HSE06 predicts that Ca2YNbO6 in P21/c has a theoretical lowest direct bandgap of 5.11 eV.

r²SCAN+rVV10 predicts that Cd24 Hg7 Se32 Sn1 in P-43m has a cell volume per atom of 28.8 Å³/atom.

In the lab, Cd4 Ga5 K1 S12 (hexagonal axes, rhombohedral, R3) shows a density of 3.961 g/cm³ (calculated from X-ray cell). r²SCAN+rVV10 predicts that Cd4 Ga5 K1 S12 in P1 has a mass density of 3.96 g/cm^3, an E_hull (compound itself excluded from the hull) of 9 meV per atom and an atomization energy per atom of 3.55 eV per atom.

r²SCAN gives Co3Ru in P-6m2 a cell volume per atom of 11.6 Å³/atom.

r²SCAN gives the (20-1) facet of Ba4 Mg1 in C2/m a NH3 adsorption energy ΔE_ads in the molecular state from r2SCAN of -0.58 eV.

the study of adsorption in BEEF-vdW (on RPBE's structures) predicts that the (111) facet of Cu3Au-type ScPt3 has a BEEF-vdW error estimate for E_ads(O) of 0.19 eV, a σ(E_ads) of CO from the BEEF-vdW ensemble of 0.29 eV and a σ_BEEF-vdW(ΔE_ads(O) − ΔE_ads(CO)) of 0.39 eV.

r²SCAN+rVV10 gives the (221) facet of C3 O2 Y8 in C2/m a work function of 2.65 eV.

r²SCAN predicts that LuRhO3 perovskite has a mass density of 9.79 g/cm^3, an E_hull (compound itself excluded from the hull) of -32 meV per atom and an atomization energy per atom of 6.07 eV per atom.

r²SCAN predicts that Rh3 Sr1 Zn2 in P6/mmm has a cell volume per atom of 17.4 Å³/atom.

r²SCAN+rVV10 predicts that interstitial B in CdZnTe2 in I-42d has a binding energy of an extra boron atom to the host lattice of -4.27 eV, a relaxation volume Ω_rel of an interstitial boron atom of 17.3 Å^3 and a change in total magnetic moment of the cell on adding one B atom of 1 μB.

r²SCAN gives La2Pd3Al2 in Cmcm a bulk modulus K of 89 GPa.

r²SCAN predicts that the (012) facet of Ga2 O6 Sr3 in P2_1/c (remark: may be polar) has a surface energy γ of 0.90 J/m^2.